HLE16 gives Al2SeS (P2/m) (remark: doubtful) a mean electron effective mass of 0.86 electron masses.
DFT (r2SCAN) gives Ga₂B₃N₅ (Cm) (biaxially strained by +1.5% in the (010) plane, cell otherwise fixed) a mean electron effective mass of 0.44 electron masses.
DFT (r2SCAN) predicts that CsCdAlP₂ (C2/m) has a mean electron effective mass of 0.23 electron masses.
HSE06+D3(BJ) gives C6H12N2S4 (P-1) a mean electron effective mass of 0.62 electron masses.
PBEsol+D3(BJ) gives LiCaH₃ (Pm-3m) a mean electron effective mass of 0.46 electron masses.
rVV10 gives C₁₀H₈N₂Te₂ (P2₁/c) a mean electron effective mass of 1.73 electron masses.
DFT (r2SCAN) predicts that BaVF₆ (R-3) (remark: doubtful) has a mean electron effective mass of 8.49 electron masses.
DFT (LDA) gives Pb4CdSe2Te3 (R3m) a mean electron effective mass of 0.50 electron masses.
DFT (LDA) predicts that Li₄CdN₂ (C2/m) (+1.2% (0001) biaxial strain) (remark: doubtful) has a mean electron effective mass of 0.62 electron masses.
DFT (LDA) predicts that scandium thiophosphate (P-1) (-2.25% (001) biaxial strain) has a mean electron effective mass of 0.97 electron masses.
SCAN gives MgHg₂ZnTe₄ (Pmm2) a mean electron effective mass of 0.04 electron masses.
DFT (r2SCAN) gives MgBi₂O₆ (P-31m) a mean electron effective mass of 0.20 electron masses.
optB88-vdW predicts that N-diniobium pentoxide (-3.6% (001) biaxial strain) has a mean electron effective mass of 0.86 electron masses. When Nb2O5 (α) is measured, the electron mass is 4 m_e (oxygen-deficient, n-type, Seebeck effect).
DFT (LDA) predicts that C₂₀H₁₄N₂ (P-1) (2 GPa) has a mean electron effective mass of 2.71 electron masses.
DFT (r2SCAN) gives diindium trioxide (C2/m) a mean electron effective mass of 0.16 electron masses. In experiments on In2O3 (Ia-3), the electron mass is 0.3 m_e (crystalline).
DFT-PBEsol gives In₂GaAlP₄ (R3m) (-0.8% (0001) biaxial strain) a mean electron effective mass of 0.11 electron masses.
DFT (r2SCAN) predicts that GaAl₃B₂N₆ (P3m1) has a mean electron effective mass of 0.40 electron masses.
HSE06+D3(BJ) predicts that Te4As3PO2 (Cm) has a mean electron effective mass of 0.24 electron masses.
DFT (r2SCAN) gives BaTi2O5 (Pnma) (+1.6% uniaxial strain along [010], other dimensions held) a mean electron effective mass of 2.31 electron masses.
r2SCAN+D3(BJ) predicts that copper(II) metaarsenite (P4₂/mbc) (biaxially strained by +1.5% in the (110) plane, cell otherwise fixed) (remark: doubtful) has a mean electron effective mass of 3.96 electron masses.
GLLB-SC gives chalcopyrite copper aluminium ditelluride (-0.75% uniaxial deformation along [001]) a mean electron effective mass of 0.13 electron masses.
DFT-PBEsol gives wolframite-type gallium orthotantalate (biaxially strained by +2% in the (010) plane, cell otherwise fixed) a mean electron effective mass of 0.92 electron masses.
rVV10 predicts that VS₂H (R3m) has a mean electron effective mass of 1.03 electron masses.
r2SCAN+D3(BJ) predicts that AgAlP2SeS5 (P1) has a mean electron effective mass of 0.39 electron masses.
DFT (LDA) predicts that InAl₅Sb₆ (Pm) (-0.5% (001) biaxial strain) (remark: doubtful: the result may have an error that comes from the set-up or the analysis) has a mean electron effective mass of 0.15 electron masses.
r2SCAN+rVV10 predicts that t-hafnium(IV) oxide has a mean electron effective mass of 0.90 electron masses.
AM05 gives CdZnTe2 (P-4m2) (+2% uniaxial strain along [110]) a mean electron effective mass of 0.07 electron masses.
LAK predicts that K2CP2 (C2/m) has a mean electron effective mass of 1.15 electron masses.
HISS gives SrCo₂NiF₈ (P2/m) (remark: not the ground state; doubtful) a mean electron effective mass of 2.99 electron masses.
r2SCAN+D3(BJ) predicts that Al2Se3S2 (Cm) (+2% uniaxial strain along [010]) has a mean electron effective mass of 0.65 electron masses.
DFT-PBEsol gives Pb3Cd2S5 (R-3m) (remark: doubtful) a mean electron effective mass of 0.19 electron masses.
SCAN+rVV10 predicts that PbCa₃O₄ (Pm-3m) has a mean electron effective mass of 0.72 electron masses.